DFT results

Co$_5$CeAs$_3$ in Cmcm by GGA-PBE → largest atomic moment 0.55 μB, magnetisation 0.01 T, size of the spin polarisation at Fermi level 40 %, lead of parallel spins over the best other order 0.0 meV per magnetic atom